DFT results

Q: What does DFT-r2SCAN give for monoclinic Sr₂ZnAsN [P2₁/m]?
A: The strongest infrared line is 579 cm-1, the strongest infrared line's intensity is 1245 km/mol, the total infrared intensity is 3350 km/mol and the highest polar longitudinal frequency is 644 cm-1.

Q: What does r2SCAN+rVV10 and r2SCAN give for orthorhombic Sr₃As₄ [Fdd2]?
A: The strongest infrared line is 149 cm-1, the strongest infrared line's intensity is 205 km/mol, the total infrared intensity is 1250 km/mol and the highest polar longitudinal frequency is 239 cm-1.

Task: estimate the DFT-r2SCAN result for half-Heusler VRuSb [F-43m].
Answer: strongest infrared line 239 cm-1, strongest infrared line's intensity 2376 km/mol, total infrared intensity 3474 km/mol and highest polar longitudinal frequency 305 cm-1

Task: estimate the DFT-r2SCAN result for rhombohedral Ag₂Ta₄O₁₁ [R3̄c].
Answer: strongest infrared line 304 cm-1, strongest infrared line's intensity 4047 km/mol, total infrared intensity 27699 km/mol and highest polar longitudinal frequency 890 cm-1

Q: What does r2SCAN and PBEsol+U give for hexagonal Y₄MnOSe₆ [P6₃mc]?
A: The strongest infrared line is 391 cm-1, the strongest infrared line's intensity is 1535 km/mol, the total infrared intensity is 6289 km/mol and the highest polar longitudinal frequency is 424 cm-1.

Task: estimate the DFT-r2SCAN result for triclinic TlC₃H₂Se [P1̄].
Answer: strongest infrared line 1015 cm-1, strongest infrared line's intensity 91.4 km/mol, total infrared intensity 588 km/mol and highest polar longitudinal frequency 3170 cm-1

Q: What does DFT-r2SCAN give for ZrSi2O6 [C2/c]?
A: The strongest infrared line is 824 cm-1, the strongest infrared line's intensity is 1838 km/mol, the total infrared intensity is 9065 km/mol and the highest polar longitudinal frequency is 1186 cm-1.

Task: estimate the r2SCAN+rVV10 and r2SCAN result for monoclinic Bi₃AsSe₃ [P2₁/m].
Answer: strongest infrared line 7 cm-1, strongest infrared line's intensity 2470 km/mol, total infrared intensity 7275 km/mol and highest polar longitudinal frequency 181 cm-1

Task: estimate the r2SCAN+rVV10 and r2SCAN result for tetragonal Ba₂Sr₂As₂O [I4/mmm].
Answer: strongest infrared line 328 cm-1, strongest infrared line's intensity 1237 km/mol, total infrared intensity 3314 km/mol and highest polar longitudinal frequency 362 cm-1

Task: estimate the DFT-r2SCAN result for monoclinic zinc iodate (Zn(IO₃)₂) [P2₁].
Answer: strongest infrared line 726 cm-1, strongest infrared line's intensity 1333 km/mol, total infrared intensity 5151 km/mol and highest polar longitudinal frequency 824 cm-1

Task: estimate the r2SCAN and HSE06 result for monoclinic BaAgZnF₆ [C2].
Answer: strongest infrared line 374 cm-1, strongest infrared line's intensity 466 km/mol, total infrared intensity 1911 km/mol and highest polar longitudinal frequency 476 cm-1

Q: What does r2SCAN+U and HSE06 give for rhombohedral CrV₂MoO₆ [R3]?
A: The strongest infrared line is 477 cm-1, the strongest infrared line's intensity is 4456 km/mol, the total infrared intensity is 9532 km/mol and the highest polar longitudinal frequency is 701 cm-1.

Q: What does DFT-r2SCAN give for orthorhombic LiP₅ [Pna2₁]?
A: The strongest infrared line is 361 cm-1, the strongest infrared line's intensity is 164 km/mol, the total infrared intensity is 966 km/mol and the highest polar longitudinal frequency is 495 cm-1.

Task: estimate the r2SCAN+rVV10 and r2SCAN result for monoclinic Hg₂TeBr₃ [P2₁/c].
Answer: strongest infrared line 173 cm-1, strongest infrared line's intensity 73.2 km/mol, total infrared intensity 503 km/mol and highest polar longitudinal frequency 190 cm-1

Task: estimate the DFT-r2SCAN result for beta-lithium orthophosphate.
Answer: strongest infrared line 1006 cm-1, strongest infrared line's intensity 711 km/mol, total infrared intensity 4249 km/mol and highest polar longitudinal frequency 1138 cm-1

Task: estimate the DFT-r2SCAN result for monoclinic RbAu(SeO₄)₂ [C2/m].
Answer: strongest infrared line 669 cm-1, strongest infrared line's intensity 2411 km/mol, total infrared intensity 5383 km/mol and highest polar longitudinal frequency 995 cm-1

Task: estimate the PBEsol+U result for triclinic CuV₃O₈ [P1̄].
Answer: strongest infrared line 639 cm-1, strongest infrared line's intensity 4163 km/mol, total infrared intensity 18563 km/mol and highest polar longitudinal frequency 984 cm-1

Q: What does r2SCAN and HSE06 give for monoclinic K₄IrO₄ [C2/m]?
A: The strongest infrared line is 580 cm-1, the strongest infrared line's intensity is 1344 km/mol, the total infrared intensity is 3779 km/mol and the highest polar longitudinal frequency is 689 cm-1.

Task: estimate the DFT-r2SCAN result for rhombohedral silver tantalate [R3c].
Answer: strongest infrared line 133 cm-1, strongest infrared line's intensity 2012 km/mol, total infrared intensity 9691 km/mol and highest polar longitudinal frequency 770 cm-1

Task: estimate the r2SCAN+rVV10 and r2SCAN result for In2(BF4)F [Cm].
Answer: strongest infrared line 1085 cm-1, strongest infrared line's intensity 912 km/mol, total infrared intensity 3529 km/mol and highest polar longitudinal frequency 1150 cm-1

Task: estimate the r2SCAN+U and HSE06 result for monoclinic Sr₂V₃O₉ [P2₁/c].
Answer: strongest infrared line 772 cm-1, strongest infrared line's intensity 2469 km/mol, total infrared intensity 13048 km/mol and highest polar longitudinal frequency 978 cm-1

Task: estimate the DFT-r2SCAN result for tetragonal Cu₂GaAlS₄ [I4̄2m].
Answer: strongest infrared line 416 cm-1, strongest infrared line's intensity 976 km/mol, total infrared intensity 2223 km/mol and highest polar longitudinal frequency 467 cm-1

Task: estimate the r2SCAN+rVV10 and r2SCAN result for C10H8O6Zn [C2/c].
Answer: strongest infrared line 1569 cm-1, strongest infrared line's intensity 1804 km/mol, total infrared intensity 8092 km/mol and highest polar longitudinal frequency 3208 cm-1

Q: What does r2SCAN+rVV10 and r2SCAN give for orthorhombic C₈H₂₀BNaO₄ [P2₁2₁2]?
A: The strongest infrared line is 1011 cm-1, the strongest infrared line's intensity is 800 km/mol, the total infrared intensity is 5233 km/mol and the highest polar longitudinal frequency is 3105 cm-1.